Calculated properties

* ZrHfO4 (Pc), (H(i)–v(O)) defect complex, on the O sublattice with 1 Hf and 2 Zr neighbours, average bond length 2.11 Å, total magnetization 0 μB for q = -1 and 1 μB for q = -2, in a metastable structure at q = -1: HISS (remark: this method missed its lab check) charge-state transition level (-/2-) referenced to the VBM 5.78 eV, charge-state transition level (-/2-) under the CBM 0.71 eV
* non-centrosymmetric orthorhombic Pca21 HfO2 co-substituted with N on 3.12% of the anion positions and H on 3.12% of the anion positions, stress-free Hf32O60N2H2 supercell, uniform polarization switching with interchange of the polar and nonpolar layers: r2SCAN (remark: not checked against measurements; another path to the same state is lower) ferroelectric switching barrier 88.9 meV per formula unit
* rearranged form of bare β-Si3N4(0001), one impact of a neutral 35 eV Ar atom, incident along the normal, aimed at a point 0.1 Å from the middle of the widest gap between the top atoms, on a line that passes 0.24 Å from N 1.7 Å below the top and 1.54 Å from Si 1.9 Å below the top, slab at 0 K, depths below the host's highest atom, negative above it: r²SCAN molecular dynamics (remark: one trajectory, not a mean) projectile depth position (t = 1 fs) -1.67 Å, projectile depth position (t = 6 fs) -1.02 Å, projectile depth position (t = 11.1 fs) -0.37 Å, projectile depth position (t = 16.6 fs) 0.27 Å, projectile depth position (t = 17.9 fs) 0.39 Å, projectile depth position (t = 25.7 fs) 0.93 Å
* antipolar Pbca phase of HfO2 with La substituted on 6.25% of the cation sites and 1.56% of the O sites vacant for charge compensation, +2% biaxial strain relative to the polar phase's (111) plane, lowest-energy orientation for this phase, one Hf30La2O63 SQS cell: r²SCAN+rVV10 (remark: not checked against measurements) energy above the polar Pca2_1 film -14.4 meV per formula unit
* gas-phase proton-transfer reaction Rh(CH2CHCH2)3 + CH3CH2OH → Rh(CH2CHCH2)2(CH3CH2O) + CH3CHCH2: transition-state theory with Eckart tunneling on PW6B95-D3(BJ)//ωB97X-D3(BJ) (remark: the same calculation in ωB97M-V missed its lab check on rates) log10 of the bimolecular rate constant in cm³/(molecule·s) at 100 °C (high-pressure limit) -23.4, log10 of the bimolecular rate constant in cm³/(molecule·s) at 200 °C (high-pressure limit) -21.7, log10 of the bimolecular rate constant in cm³/(molecule·s) at 300 °C (high-pressure limit) -20.6, log10 of the bimolecular rate constant in cm³/(molecule·s) at 400 °C (high-pressure limit) -19.9
* complex of W_Mo and a nearby H adatom in unsupported monolayer 2H-MoTe2: rev-vdW-DF2 (remark: the same atoms are lower as another defect; not checked against measurements) formation energy when neutral (from bcc W, H2 gas and bcc Mo) 2.17 eV
* the reaction Si2H6* → SiH3SiH2* + H* on Ni/Si-terminated NiSi(111) precovered with 1.9 (EtCp) per nm², 1.54 nm² cell: rev-vdW-DF2 (remark: this method missed its lab check on clean surfaces' barriers; any barrier to entering the layer is left out) saddle-point energy with respect to the gaseous reactant -0.39 eV
* alpha-Ge, (C(Ge)–Al(Ge)) defect complex, at the measured lattice, charge -1, C3v symmetry, local vibrational mode: the highest of 4, mainly a stretch of Al-C: RPBE harmonic frequency calculated in the 64-atom host supercell with one k-point 603 1/cm
* a-GaZnO (Ga:Zn = 5:1), O atom (neighbours Ga at 1.78 Å (which has 4 O), Ga at 1.82 Å (4 O); 2.51 Å from the defect) at an O vacancy with two H 3.8 and 4.0 Å away (charge +1; as unbonded H and H on metal; the missing O was bonded to 3 Ga; the metals nearest to the vacant site are Ga at 1.7 Å, Ga at 2.1 Å, Ga at 2.5 Å, Ga at 3.0 Å and Ga at 3.4 Å): r2SCAN (remark: a learned potential made the glass; this form is never the stable one in HSE06) s-orbital spin population in the atom's PAW sphere 0.002 electrons, l = 1 projected spin population in the atom's PAW augmentation sphere 0.067 electrons
* shorted parallel-plate capacitor made of (0001)-oriented WZ Al0.86B0.14N and (111)-oriented, nitrogen-terminated VN electrodes, 8 cation planes across the film, ordered cation sublattice with zigzag chains of the minority species, film's in-plane lattice imposed on NaCl-type VN, no domain walls: r²SCAN+rVV10 (remark: not checked against measurements; an electrode reconstructed; an interface reacted; sensitive to spin) E_⊥ in the film (normal to the film plane, negative if opposing P) -1.0 MV/cm
* theta-Al2O3 (C2/m), Hf(Al) center, charge 0, spin 1/2, on the Al site with 6 O at a mean 1.93 Å, about Cs symmetry, nucleus: Al with 6 O at 1.81 to 1.99 Å, 3.05 Å from the atom with the most spin, mean of 2 alike: r²SCAN on HSE06 geometries (remark: the isotropic part lacks core polarization) isotropic component of the aluminum-27 hyperfine interaction 67.6 MHz, axial part b of the aluminum-27 hyperfine interaction (A∥ = A_iso + 2b) 1.74 MHz
* Zn at one Ti site 0.2 Å deep in the TiN(100) slab: r²SCAN+rVV10 on rescaled rev-vdW-DF2 geometries (remark: the same calculation in rev-vdW-DF2 missed its lab check on pure metals; run without spin, though it may be magnetic) substitution energy of Zn for Ti relative to bulk Zn and bulk Ti 3.52 eV, impurity segregation energy, E(this site) − E(same site type 4.2 Å deep) -0.47 eV
* the aqueous oxidation of the Ga-Sb bond of Ga(OH)2(H2O)-SbH2 (a cluster model of GaSb) by Br2, 3 further explicit waters, etchant at 1 mol/L, multistep oxidation: ωB97M-V/SMD//B3LYP-D4 (remark: this method missed its lab check; no saddle was found, so a constrained structure stands in for it; includes the metal's uptake of water; the metal may hold too few waters) electronic energy of TS2 (Sb–Br bond formation) relative to separated reactants -245.9 kJ mol⁻¹
* Ti (P63/mmc), Ru(i) diffusion: r2SCAN (remark: this method missed its lab check) highest transition-state energy, with the substitutional dopant as the zero of energy 1.57 eV
* H_i near the a-HfO2/a-In2O3 interface, within amorphous In2O3, 0.9 Å off interface 1, attached to 1 O in charge state q = +1, to 2 In in charge state q = -1, electron chemical potential at the VBM of a-In2O3, H2 molecules as reference: r2SCAN (remark: one site in one model; not checked against measurements) formation energy (q = +1) -2.53 eV
* amorphous InGaZnO4 with 6.9 OH per nm², band of the Zn-O stretch of O bonded to two Ga and two Zn (mixed with the Zn-C stretch of CH2 bonded to C and Zn; one mode per cell) at the reacting site before the step O-H* + O-ZnEt* → (O)2Zn* + C2H6 (earlier: ZnEt2 binds at O-H and loses Et as C2H6), 1.2 nm² cell: rev-vdW-DF2 (remark: not checked against measurements; one small patch, and a learned potential made the glass) out-of-plane IR intensity per cell 4.8 km/mol
* HfAl (Cmcm), Cl at a vacancy of Al near Al on Hf's site: LAK + defect scattering theory (remark: not checked against measurements) direction-averaged residual resistivity per atomic percent in the dilute limit 51.1 μΩ cm per at.%
* HCOOH* → HCO* + OH* on Ir(211) precovered with 12.8 F atoms/nm², A = 1.09 nm²: RPBE//rev-vdW-DF2 (remark: not checked against measurements; the layer rearranges into a higher form than its reference, and a lower one may exist) Δ_rE for separately adsorbed species 1.82 eV
* vacant O site near the interface of the HfO2/SiO2 stack on the (110) face of Si, 2.0 Å into the amorphous SiO2 from interface 3, the second interface of SiO2 with HfO2, total charge +1, reaction: H in the O vacancy → the vacancy + H on a nearby anion: HISS (remark: one path at one site in one model; not checked against measurements) forward reaction barrier 2.90 eV
* beta-Ga2O3 (C2/m), C on O's site next to Fe on Ga's site, charge +1, spin 2, on the Ga site with 6 O at a mean 2.00 Å and the O site with 3 Ga at a mean 1.87 Å, about Cs symmetry: HSE06 (remark: may be spin-contaminated) summed spin population Σρ(C) -0.41 electrons, summed spin population Σρ(Fe) 4.02 electrons, summed spin population Σρ(Ga) 0.01 electrons, summed spin population Σρ(O) 0.38 electrons
* gaseous Hf(allyl)(NMe2)3, name: (allyl)tris(dimethylamido)hafnium: ωB97X-D3(BJ) shortest centre–ligand Hf–C bond distance 2.324 Å, longest Hf–C distance from the central atom to a ligand 2.697 Å, shortest centre–ligand Hf–N bond distance 2.030 Å, longest Hf–N distance from the central atom to a ligand 2.058 Å, smallest N–Hf–N valence angle 102 °, maximum bond angle θ(N-Hf-N) 110 °
* reaction Ru(C2H5)Cp(CO)2* → Ru(C2H5)(CO)2* + (Cp)* on Ru(0001) precovered with 1.9 (Cp) per nm², A = 1.59 nm²: harmonic transition-state theory on optB88-vdW//rev-vdW-DF2 (remark: the same calculation in rev-vdW-DF2 missed its lab check on clean surfaces' barriers; DFT didn't follow the whole path; may be too fast, as any rise to the separated fragments isn't counted) log10 of the forward rate constant in s⁻¹ at 200 °C 3.5, log10 of the forward rate constant in s⁻¹ at 300 °C 5.1, log10 of the forward rate constant in s⁻¹ at 400 °C 6.3, log10(reaction probability per collision from the gas) at 300 °C, site blocking by the layer ignored 0.0
* a 2-atom Ag cluster on α-cristobalite SiO2(101) with 2.4 OSiMe3 and 2.4 OH per nm², lowest heaped or upright form: r²SCAN+rVV10 (remark: an atom lies within the surface) shortest Ag-Ag bond length in the cluster 2.54 Å, distance to the nearest surface O atom 2.37 Å, overall charge state of the cluster from Bader charge analysis 0.10 e, total Hirshfeld spin moment of the cluster 0.0 Bohr magnetons, adhesion energy relative to the free cluster frozen in its supported geometry (positive = bound) 0.98 eV
* Si–Ge bond cleavage in SiH2(GeH3)-GeH3 (a cluster model of SiGe) by HF2⁻ in aqueous solution, 6 extra explicit H2O, [etchant] = 1 M, associative pathway: ωB97M-V/SMD//B3LYP-D4 (remark: this method missed its lab check; rough, as its top isn't a saddle; ωB97M-V's barriers for Ge and SiGe are far above those from measured etch rates) overall free-energy barrier ΔG‡ (25 °C, largest climb from the reactants or any earlier minimum) 86.7 kJ mol⁻¹, per-bond log10 TST rate (rate in s⁻¹) for 1 M etchant at T = 25 °C -2.4, log10 k_Eyring (second order, per bond, k in L mol⁻¹ s⁻¹, dilute limit, 25 °C) -2.4
* Zr2Al2O7 (amorphous), one Kr atom, guest at the saddle point, in the migration bottleneck of one glass model, centred 1.01 Å from the nearest atom before gas insertion, tightest contact Kr to O 2.64 Å: r²SCAN+rVV10 (remark: a learned potential made the glass; bonds of the glass change; the gas only turns or shifts at the saddle; the barrier is only a lower bound for its path; a lower path may be missing) guest harm. vib. freq. (highest, glass fixed) 190 1/cm, 2nd largest harmonic wavenumber of the guest species with the host immobilized 180 1/cm
* bare NiO(100), etch step SF4(g) → F (on 1 Ni) + SF3 (on 2 Ni and 1 O), with the surface's Ni-O parted (SF4 breaking its S-F bond), 1.38 nm² cell: HSE06-D3(BJ)//r²SCAN+rVV10 (remark: not checked against measurements; no Hubbard U; the path starts from an adduct; the saddle covers only a later part of the step; the saddle covers only part of the step) E_a,rev 0.23 eV
* a-In2O3, O atom (bonded to 4 In; 3.31 Å from the defect) at an O vacancy (charge 0; the missing O was bonded to 4 In; nearest metals In at 1.7 Å, In at 2.0 Å, In at 2.3 Å, In at 2.7 Å and In at 3.4 Å): r2SCAN (remark: not checked against measurements; a learned potential made the glass; with the core hole its sign may differ) O 1s BE shift (initial state only) vs. mean O BE of the defect-free film 0.33 eV, initial-state contribution to the O 1s binding energy shift, referenced to the same atom with no defect present -0.02 eV
* GaN (wurtzite), Lu content 33.3% of cation sites, (0001) film, +1% biaxial strain, one Ga32Lu16N48 SQS, lowest-barrier unconstrained switching path found, 48 f.u.: LDA (remark: not checked against measurements) ferroelectric switching barrier 71.8 meV per formula unit
* an O vacancy near the interface of Al2O3 on Ga-terminated GaAs(001), 5.9 Å into the amorphous Al2O3 from interface 2, the lower cation-terminated (001) face of GaAs against Al2O3, at a site bonded to 3 Al: HSE06 (remark: one site in one model; one charge is only metastable; the glass itself may hold the carrier; includes a wider rearrangement of the stack; a lower structure may be missing; this method missed its lab check; includes rebonding) mass-weighted displacement ΔQ between charge states +2 and 0 17.2 amu^½ Å
* Ta–O bond cleavage in TaO(OH)2-OTaO(OH)2 (a cluster model of Ta2O5) by H2PO4⁻ in aqueous solution, 3 extra explicit H2O, [etchant] = 1 M, incoming ligand coordinates to the metal first: ωB97M-V/C-PCM//B3LYP-D4 (remark: this method missed its lab check; the metal has fewer neighbors than in many solids, so may react far more easily than its film; the metal may hold too few waters; ωB97M-V's barriers on metals are below measured ones; forms with a further bridge, which can be much lower, were left out) Gibbs energy of activation at 25 °C taken as the largest increase from the reactants or any preceding minimum on or off the reaction path 77.0 kJ mol⁻¹, per-bond log10 TST rate (rate in s⁻¹) for 1 M etchant at T = 25 °C -0.7
* wurtzite AlN (P63mc), Ca on Al's site next to Ga on Al's site, charge 0, spin 1/2, about C1 symmetry, nucleus: N with 3 Al at 1.88 to 1.90 Å and 1 Ga at 1.91 Å, 2.85 Å from the atom with the most spin: PBEsol on HSE06 geometries ¹⁴N isotropic hyperfine coupling constant 1.79 MHz, dipolar hyperfine coupling T of ¹⁴N (A∥ = A_iso + 2T) 4.06 MHz, ¹⁴N NQCC 1.37 MHz, net unpaired spin inside the atomic Voronoi polyhedron 0.076 electrons
* bare Rh(111) surface, surface Rh atom (bonded to 9 Rh, and to C and Al of the adsorbate; 0.2 Å above the adsorbate-free surface's top heavy atom; one of 2 alike) beside the adsorbed product of the step AlMe3 → AlMe2* + Me*, adsorbed at a surface density of 1.01 × 10¹⁴ per cm²: PBEsol ΔSCF on r²SCAN+rVV10 geometries (remark: its lab check passed, but had no case like this; the product may have lower forms) binding energy of the Rh 3d5/2 photoemission line (zero at the Fermi level, calibrated using one measured line) 307.10 eV, Rh 3d5/2 binding energy shift relative to the substrate peak -0.12 eV